## HfHg2 (space group I4/mmm, tetragonal)
r2SCAN results
bulk elastic modulus: 96 GPa